Simulation summary

| Formula | Space group | Theory | Remark | ZrTi3O8–ZrHf3O8 mixing energy (C222 endmembers as reference) [meV atom⁻¹] |
|---|---|---|---|---|
| ordered Zr0.25Hf0.5Ti0.25O2 | C222 | DFT-LDA | doubtful: it includes the strain energy of another functional's geometry | 12.68 |